Simulation summary

Task: estimate the DFT-r2SCAN result for NaFr$_{2}$AsO$_{4}$ in P2$_{1}$/m.
Answer: closest As–O contact distance 1.70 Å, closest Na–O contact distance 2.33 Å and closest Fr–O contact distance 3.09 Å

Task: estimate the DFT-r2SCAN result for Rh2PtAl3 in P4/mmm.
Answer: closest Rh–Al contact distance 2.58 Å and closest Pt–Al contact distance 2.63 Å